{"formula": "tetragonal BGa3P4", "sg": "P-4m2", "xc": "r²SCAN", "unit-cell parameter a [angstrom]": 3.667, "lattice parameter c [angstrom]": 10.66, "ρ [g/cc]": 3.986, "⟨d_NN⟩ [angstrom]": 2.242}
{"formula": "layered LiNbO2", "measured": "a = 2.906, c = 10.447 Å (hexagonal, X-ray powder diffraction)", "xc": "GGA-PBEsol", "unit-cell parameter a [angstrom]": 2.891, "lattice parameter c [angstrom]": 10.39, "ρ [g/cc]": 5.821, "⟨d_NN⟩ [angstrom]": 2.110, "Nb–neighbour distance averaged over the 6 closest atoms [angstrom]": 2.125}
{"formula": "tetragonal MnPb2", "sg": "I4/mcm", "xc": "r²SCAN", "unit-cell parameter a [angstrom]": 7.091, "lattice parameter c [angstrom]": 5.916, "ρ [g/cc]": 10.48, "⟨d_NN⟩ [angstrom]": 3.000, "smallest first-neighbour distance of lead [angstrom]": 3.020, "first-shell Pb bond distance (max.) [angstrom]": 3.813}
{"formula": "rhombohedral Hg2MgSe4Zn", "sg": "R3m", "xc": "r²SCAN", "unit-cell parameter a [angstrom]": 4.236, "lattice parameter c [angstrom]": 41.59, "ρ [g/cc]": 6.220, "⟨d_NN⟩ [angstrom]": 2.557, "smallest first-neighbour distance of magnesium [angstrom]": 2.572, "first-shell Mg bond distance (max.) [angstrom]": 2.572}
{"formula": "NbAgCu4", "sg": "F-43m", "xc": "GGA-PBEsol", "unit-cell parameter a [angstrom]": 6.796, "ρ [g/cc]": 9.628, "⟨d_NN⟩ [angstrom]": 2.541}
{"formula": "rutile HfO2", "measured": "HfO2 (phase not stated): density = 10.2 g/cm³", "xc": "r²SCAN", "unit-cell parameter a [angstrom]": 4.816, "lattice parameter c [angstrom]": 3.206, "ρ [g/cc]": 9.399, "⟨d_NN⟩ [angstrom]": 2.078, "smallest first-neighbour distance of oxygen [angstrom]": 2.078, "first-shell O bond distance (max.) [angstrom]": 2.081}
{"formula": "WTe2", "sg": "P-6m2", "measured": "WTe2 (Pmn21): density = 9.4 g/cm³", "xc": "r2SCAN+rVV10", "unit-cell parameter a [angstrom]": 3.535, "lattice parameter c [angstrom]": 7.843, "ρ [g/cc]": 8.590, "⟨d_NN⟩ [angstrom]": 2.722, "W–neighbour distance averaged over the 6 closest atoms [angstrom]": 2.722}
{"formula": "PtPbF6", "sg": "R-3", "xc": "r²SCAN", "remark": "doubtful: two programs disagree under PBEsol", "unit-cell parameter a [angstrom]": 5.324}
{"formula": "cubic GeNi7", "sg": "Fm-3m", "xc": "r²SCAN", "unit-cell parameter a [angstrom]": 7.020, "ρ [g/cc]": 9.284, "⟨d_NN⟩ [angstrom]": 2.482, "smallest first-neighbour distance of germanium [angstrom]": 2.482, "first-shell Ge bond distance (max.) [angstrom]": 2.482}
{"formula": "Sc6AlN7", "sg": "R-3", "xc": "r²SCAN", "unit-cell parameter a [angstrom]": 8.314, "lattice parameter c [angstrom]": 7.699, "ρ [g/cc]": 4.267, "⟨d_NN⟩ [angstrom]": 2.188}
{"formula": "hexagonal B2InNb4P", "sg": "P-6m2", "xc": "r²SCAN", "unit-cell parameter a [angstrom]": 3.303, "lattice parameter c [angstrom]": 13.04, "ρ [g/cc]": 7.268, "⟨d_NN⟩ [angstrom]": 2.394}
{"formula": "orthorhombic Mn2Si2Y", "sg": "Fmmm", "measured": "Mn2Si2Y (ThCr2Si2 type, I4/mmm): density = 5.18 g/cm³ (powder, 293 K, from lattice constants, neutron diffraction)", "xc": "r²SCAN", "unit-cell parameter a [angstrom]": 5.486, "unit-cell parameter b [angstrom]": 5.487, "lattice parameter c [angstrom]": 10.50, "ρ [g/cc]": 5.356, "⟨d_NN⟩ [angstrom]": 2.511, "Mn–neighbour distance averaged over the 4 closest atoms [angstrom]": 2.386}
{"formula": "tetragonal KSe2Tl", "sg": "I4/mcm", "xc": "r²SCAN", "unit-cell parameter a [angstrom]": 8.143, "lattice parameter c [angstrom]": 7.135, "ρ [g/cc]": 5.636, "⟨d_NN⟩ [angstrom]": 2.897, "Se–neighbour distance averaged over the 2 closest atoms [angstrom]": 2.699}
{"formula": "trigonal HfS4Se6Ti4", "sg": "P3m1", "case": "-2.4% uniaxial strain along [1-100]", "xc": "r2SCAN+D3(BJ)", "unit-cell parameter a [angstrom]": 3.472, "lattice parameter c [angstrom]": 29.84, "ρ [g/cc]": 5.108, "⟨d_NN⟩ [angstrom]": 2.491, "smallest first-neighbour distance of selenium [angstrom]": 2.525, "first-shell Se bond distance (max.) [angstrom]": 2.623}
{"formula": "tetragonal Cd2GaLiTe4", "sg": "I-42m", "case": "at 3 GPa", "xc": "r²SCAN", "unit-cell parameter a [angstrom]": 6.307, "lattice parameter c [angstrom]": 12.20, "ρ [g/cc]": 5.557, "⟨d_NN⟩ [angstrom]": 2.649, "smallest first-neighbour distance of tellurium [angstrom]": 2.594, "first-shell Te bond distance (max.) [angstrom]": 2.775}
{"formula": "orthorhombic Be4CdS2Se3", "sg": "Imm2", "case": "+1.5% uniaxial strain along [010]", "xc": "r²SCAN", "unit-cell parameter a [angstrom]": 3.655, "unit-cell parameter b [angstrom]": 3.712, "lattice parameter c [angstrom]": 26.70, "ρ [g/cc]": 4.121, "⟨d_NN⟩ [angstrom]": 2.235, "smallest first-neighbour distance of cadmium [angstrom]": 2.601}
{"formula": "hexagonal Ag3CuTi2", "sg": "P-6m2", "case": "+1.5% biaxial strain in the (11-20) plane", "xc": "r²SCAN", "unit-cell parameter a [angstrom]": 4.594, "lattice parameter c [angstrom]": 5.406, "ρ [g/cc]": 8.234, "⟨d_NN⟩ [angstrom]": 2.608, "smallest first-neighbour distance of copper [angstrom]": 2.625, "first-shell Cu bond distance (max.) [angstrom]": 2.997}
{"formula": "tetragonal PTa", "sg": "I41md", "case": "+0.8% biaxial strain in the (001) plane", "measured": "unstrained PTa (NbAs type, I41md): a = 3.319, c = 11.341 Å, density = 10.9 g/cm³", "xc": "r²SCAN", "unit-cell parameter a [angstrom]": 3.349, "lattice parameter c [angstrom]": 11.32, "ρ [g/cc]": 11.09, "⟨d_NN⟩ [angstrom]": 2.528, "smallest first-neighbour distance of phosphorus [angstrom]": 2.528, "first-shell P bond distance (max.) [angstrom]": 2.547}
{"formula": "cubic Ag3Sn", "sg": "Pm-3m", "measured": "Ag3Sn (Cu3Ti type (oP8), Pmmn): density = 9.93 g/cm³", "xc": "r²SCAN", "unit-cell parameter a [angstrom]": 4.227, "ρ [g/cc]": 9.725, "⟨d_NN⟩ [angstrom]": 2.989, "Ag–neighbour distance averaged over the 12 closest atoms [angstrom]": 2.989}
{"formula": "cubic F6HfSn", "sg": "Fm-3m", "xc": "HSE", "unit-cell parameter a [angstrom]": 8.810, "ρ [g/cc]": 3.994, "⟨d_NN⟩ [angstrom]": 2.046}
{"formula": "rhombohedral I2Mg", "sg": "R-3m", "measured": "I2Mg (P-3m1): density = 4.43 g/cm³ (298 K)", "xc": "HSE06+D3", "unit-cell parameter a [angstrom]": 4.153, "lattice parameter c [angstrom]": 21.30, "ρ [g/cc]": 4.354, "⟨d_NN⟩ [angstrom]": 2.915}
{"formula": "MgZnO2", "sg": "P4/mmm", "case": "at 10 GPa", "xc": "r²SCAN", "unit-cell parameter a [angstrom]": 2.950, "lattice parameter c [angstrom]": 4.165, "ρ [g/cc]": 5.573, "⟨d_NN⟩ [angstrom]": 2.083, "smallest first-neighbour distance of magnesium [angstrom]": 2.083, "first-shell Mg bond distance (max.) [angstrom]": 2.086}
{"formula": "orthorhombic BaHf2O6Pb", "sg": "Imm2", "xc": "r²SCAN", "unit-cell parameter a [angstrom]": 5.879, "unit-cell parameter b [angstrom]": 8.301, "lattice parameter c [angstrom]": 5.932, "ρ [g/cc]": 9.150, "⟨d_NN⟩ [angstrom]": 2.164, "Hf–neighbour distance averaged over the 6 closest atoms [angstrom]": 2.090}
{"formula": "orthorhombic Si2Ta3Ti", "sg": "Fmm2", "case": "+1% biaxial strain in the (001) plane", "xc": "r²SCAN", "unit-cell parameter a [angstrom]": 5.065, "unit-cell parameter b [angstrom]": 8.817, "lattice parameter c [angstrom]": 8.630, "ρ [g/cc]": 11.15, "⟨d_NN⟩ [angstrom]": 2.601, "smallest first-neighbour distance of titanium [angstrom]": 2.643}